## orthorhombic GdCuO3(100) surface (Pnma), film thickness 6.2 Å
DFT-HSE06 results
electron affinity: 5.14 eV